We ran CCSD(T)//ωB97X-D3(BJ) on gaseous Me2S2 (name: dimethyl disulfide) (remark: not checked against measurements; spin-contaminated) and found that its first VDE of the corresponding monoanion is 1.66 eV.

We ran r2SCAN-D4//ωB97X-D3(BJ) on gaseous RuHCl (name: chlorohydridoruthenium) (remark: not checked against measurements) and found that its first VDE of the corresponding monoanion is 2.20 eV.

When gaseous IrO2(OH)2 (name: dihydroxodioxoiridium) is calculated with PBE0-D3(BJ)//ωB97X-D3(BJ) (remark: not checked against measurements; the double hybrid and the other functionals disagree), the first VDE of the corresponding monoanion is 4.77 eV.

We ran PBE0-D3(BJ)//ωB97X-D3(BJ) on gaseous Mn(MeCp)(CO)2 (name: dicarbonyl(methylcyclopentadienyl)manganese) (remark: not checked against measurements) and found that its first VDE of the corresponding monoanion is 1.54 eV.

We ran r2SCAN-D4//ωB97X-D3(BJ) on gaseous Mo(tBu)Cl5 (name: (tert-butyl)pentachloromolybdenum) (remark: not checked against measurements; lacks the spin-orbit correction) and found that its VDE of the anion after isomerisation is 2.22 eV.

When gaseous Hacnac (name: 4-methylamino-3-penten-2-one) is calculated with B2GP-PLYP-D3(BJ)//ωB97X-D3(BJ) (remark: not checked against measurements; more diffuse functions might bind the anion more; the ion is at best metastable), the first VDE of the corresponding monoanion is -0.02 eV.

When gaseous Mo(PMe3) (name: (trimethylphosphine)molybdenum) is calculated with CCSD(T)//ωB97X-D3(BJ) (remark: not checked against measurements), the first VDE of the corresponding monoanion is 0.31 eV.

When gaseous Hf(OH) (name: hydroxohafnium) is calculated with ωB97M-V//ωB97X-D3(BJ) (remark: not checked against measurements; an electronic state is unsure; not a one-electron transition, so may not be a spectrum's first strong band; more diffuse functions might bind the anion more; the ion is at best metastable), the first VDE of the corresponding monoanion is -0.07 eV.

We ran B2GP-PLYP-D3(BJ)//ωB97X-D3(BJ) on gaseous GeH3I (name: iodogermane) (remark: not checked against measurements; probably a little low, as the bonds to iodine come out too short) and found that its first VDE of the corresponding monoanion is 2.02 eV.

We ran ωB97M-V//ωB97X-D3(BJ) on gaseous SOBr2 (name: thionyl bromide) (remark: not checked against measurements; an electronic state is unsure) and found that its first VDE of the corresponding monoanion is 4.62 eV.

We ran ωB97M-V//ωB97X-D3(BJ) on gaseous Fe(NO) (name: nitrosyliron) (remark: not checked against measurements; spin-contaminated) and found that its first VDE of the corresponding monoanion is 1.45 eV.

We ran PBE0-D3(BJ)//ωB97X-D3(BJ) on gaseous Mo(NtBu)(NH2)2 (name: diamido(tert-butylimido)molybdenum) (remark: not checked against measurements) and found that its first VDE of the corresponding monoanion is 0.61 eV.

When gaseous RuF3(NH2) (name: amidotrifluororuthenium) is calculated with PBE0-D3(BJ)//ωB97X-D3(BJ) (remark: not checked against measurements), the first VDE of the corresponding monoanion is 3.43 eV.

We ran r2SCAN-D4//ωB97X-D3(BJ) on gaseous FeH(CO)3 (name: tricarbonylhydridoiron) (remark: not checked against measurements; a ground state's spin is unsure) and found that its first VDE of the corresponding monoanion is 3.02 eV.

When gaseous Ir(C5Me5)(C2H4)2 (name: bis(ethylene)(pentamethylcyclopentadienyl)iridium) is calculated with r2SCAN-D4//ωB97X-D3(BJ) (remark: not checked against measurements; more diffuse functions might bind the anion more; the ion is at best metastable), the first VDE of the corresponding monoanion is 0.25 eV.

We ran PBE0-D3(BJ)//ωB97X-D3(BJ) on gaseous RhI3 (name: rhodium triiodide) (remark: not checked against measurements; a ground state's spin is unsure; not a one-electron transition, so may not be a spectrum's first strong band; probably a little low, as the bonds to iodine come out too short) and found that its first VDE of the corresponding monoanion is 4.10 eV.

We ran CCSD(T)//ωB97X-D3(BJ) on gaseous AcOEt (name: ethyl acetate) (remark: not checked against measurements; not a one-electron transition, so may not be a spectrum's first strong band; the ion is at best metastable) and found that its negative-ion vertical detachment energy (ion made up of loosely held fragments) is 3.96 eV.

We ran PBE0-D3(BJ)//ωB97X-D3(BJ) on gaseous Sb(NMe2) (name: (dimethylamido)antimony) (remark: not checked against measurements) and found that its first VDE of the corresponding monoanion is 1.03 eV.